{"compound": "monoclinic hafnium oxide", "space_group": "P21/c, #14", "system": "tungsten-barium pair (W_Hf–Ba_Hf)", "method": "PBE0", "binding energy (energy cost of separating the pair) for (Ba_Hf–W_Hf)¹⁺ formed from Ba_Hf¹⁻ + W_Hf²⁺ [eV]": 0.94, "binding energy (energy cost of separating the pair) for (Ba_Hf–W_Hf)⁰ formed from Ba_Hf²⁻ + W_Hf²⁺ [eV]": 1.43, "binding energy (energy cost of separating the pair) for (Ba_Hf–W_Hf)¹⁻ formed from Ba_Hf²⁻ + W_Hf¹⁺ [eV]": 0.80, "binding energy (energy cost of separating the pair) for (Ba_Hf–W_Hf)²⁻ formed from Ba_Hf²⁻ + W_Hf⁰ [eV]": 0.22}
{"compound": "germanium (Ge)", "system": "oxygen-sulfur pair (O_i–S_Ge)", "method": "HSE", "binding energy (energy cost of separating the pair) for EF at the VBM [eV]": 0.42, "binding energy (energy cost of separating the pair) for EF at midgap [eV]": 0.44, "binding energy (energy cost of separating the pair) for EF at the CBM [eV]": 0.46, "binding energy (energy cost of separating the pair) for neutral pair from neutral constituents [eV]": 0.46}
{"compound": "wurtzite GaN", "space_group": "P63mc", "system": "B on Ga's site next to Zn on Ga's site", "method": "HSE", "binding energy (energy cost of separating the pair) for EF at the VBM [eV]": 0.27, "binding energy (energy cost of separating the pair) for EF at midgap [eV]": 0.11, "binding energy (energy cost of separating the pair) for EF at the CBM [eV]": 0.11, "binding energy (energy cost of separating the pair) for neutral pair from neutral constituents [eV]": 0.32}
{"compound": "β-silicon nitride", "system": "carbon-boron pair (C_Si–B_Si)", "method": "HSE", "binding energy (energy cost of separating the pair) for EF at the VBM [eV]": 0.70, "binding energy (energy cost of separating the pair) for EF at midgap [eV]": -0.06, "binding energy (energy cost of separating the pair) for neutral pair from neutral constituents [eV]": 0.55}
{"compound": "monoclinic zirconia", "space_group": "P21/c, #14", "system": "scandium-aluminum pair (Sc_Zr–Al_Zr)", "method": "HSE", "binding energy (energy cost of separating the pair) for EF at midgap [eV]": -0.08, "binding energy (energy cost of separating the pair) for EF at the CBM [eV]": -0.08}
{"compound": "monoclinic gallium oxide", "system": "nitrogen-carbon pair (N_O–C_O)", "method": "PBE0", "remark": "C_O–N_O(+4) may not be converged; the host may rearrange around C_O–N_O(+4)", "binding energy (energy cost of separating the pair) for (C_O–N_O)⁴⁺ formed from C_O⁴⁺ + N_O⁰ [eV]": 0.86}
{"compound": "alpha-Al2O3", "space_group": "R-3c", "system": "C on O's site next to interstitial Cu", "method": "HSE", "remark": "the host may rearrange around C_O–Cu_i(-3); the host may rearrange around Cu_i(-1); a level of C_O–Cu_i may be missing", "binding energy (energy cost of separating the pair) for (C_O–Cu_i)³⁻ formed from C_O²⁻ + Cu_i¹⁻ [eV]": 0.89}
{"compound": "low quartz (silica)", "system": "magnesium-hafnium pair (Mg_Si–Hf_Si)", "method": "r²SCAN", "binding energy (energy cost of separating the pair) for (Hf_Si–Mg_Si)¹⁻ formed from Hf_Si⁰ + Mg_Si¹⁻ [eV]": 0.33, "binding energy (energy cost of separating the pair) for (Hf_Si–Mg_Si)²⁻ formed from Hf_Si⁰ + Mg_Si²⁻ [eV]": -0.03}
{"compound": "alpha-calcium fluoride", "system": "sodium-lanthanum pair (Na_Ca–La_Ca)", "method": "HSE", "binding energy (energy cost of separating the pair) for Fermi level at the host's own trapped hole's level [eV]": -0.07, "binding energy (energy cost of separating the pair) for EF at midgap [eV]": 0.59, "binding energy (energy cost of separating the pair) for neutral pair from neutral constituents [eV]": 8.00}
{"compound": "α-quartz GeO2", "space_group": "P3121", "system": "Hf on Ge's site next to N on O's site", "method": "HSE", "binding energy (energy cost of separating the pair) for (Hf_Ge–N_O)¹⁺ formed from Hf_Ge⁰ + N_O¹⁺ [eV]": 0.24, "binding energy (energy cost of separating the pair) for (Hf_Ge–N_O)⁰ formed from Hf_Ge⁰ + N_O⁰ [eV]": -0.51, "binding energy (energy cost of separating the pair) for (Hf_Ge–N_O)¹⁻ formed from Hf_Ge⁰ + N_O¹⁻ [eV]": -0.62}
{"compound": "α-SnO", "space_group": "P4/nmm", "system": "Y on Sn's site next to Y on Sn's site", "method": "r²SCAN", "binding energy (energy cost of separating the pair) for (Y_Sn–Y_Sn)²⁺ formed from Y_Sn¹⁺ + Y_Sn¹⁺ [eV]": 0.14}
{"compound": "zinc selenide (ZnSe)", "system": "zinc divacancy (v_Zn–v_Zn)", "method": "HSE", "remark": "v_Zn–v_Zn can rearrange into a lower defect", "binding energy (energy cost of separating the pair) for EF at midgap [eV]": -0.37, "binding energy (energy cost of separating the pair) for EF at the CBM [eV]": -1.75}
{"compound": "bixbyite indium oxide", "system": "titanium-hafnium pair (Ti_In–Hf_In)", "method": "HSE", "binding energy (energy cost of separating the pair) for Fermi level at the host's own trapped hole's level [eV]": -0.24, "binding energy (energy cost of separating the pair) for EF at midgap [eV]": -0.24, "binding energy (energy cost of separating the pair) for EF at the CBM [eV]": -0.24, "binding energy (energy cost of separating the pair) for neutral pair from neutral constituents [eV]": -0.24}
{"compound": "hafnon (hafnium silicate)", "system": "vacancy-phosphorus pair (v_Hf–P_Si)", "method": "r²SCAN", "remark": "P_Si–v_Hf(-5) may not be converged; P_Si–v_Hf can rearrange into a lower defect; v_Hf(-4) may not be converged", "binding energy (energy cost of separating the pair) for (P_Si–v_Hf)⁵⁻ formed from P_Si¹⁻ + v_Hf⁴⁻ [eV]": 0.12}
{"compound": "cubic yttrium oxide", "system": "oxygen-hafnium pair (O_i–Hf_Y)", "method": "r²SCAN", "binding energy (energy cost of separating the pair) for (Hf_Y–O_i)²⁺ formed from Hf_Y¹⁺ + O_i¹⁺ [eV]": -0.19, "binding energy (energy cost of separating the pair) for (Hf_Y–O_i)¹⁺ formed from Hf_Y¹⁺ + O_i⁰ [eV]": 0.14, "binding energy (energy cost of separating the pair) for (Hf_Y–O_i)¹⁻ formed from Hf_Y¹⁺ + O_i²⁻ [eV]": 0.54, "binding energy (energy cost of separating the pair) for (Hf_Y–O_i)²⁻ formed from Hf_Y⁰ + O_i²⁻ [eV]": 0.15}
{"compound": "magnesium oxide (MgO)", "system": "vacancy-fluorine pair (v_O–F_O)", "method": "HSE", "binding energy (energy cost of separating the pair) for (F_O–v_O)³⁺ formed from F_O¹⁺ + v_O²⁺ [eV]": -0.84, "binding energy (energy cost of separating the pair) for (F_O–v_O)²⁺ formed from F_O¹⁺ + v_O¹⁺ [eV]": -0.44, "binding energy (energy cost of separating the pair) for (F_O–v_O)¹⁺ formed from F_O¹⁺ + v_O⁰ [eV]": 0.04}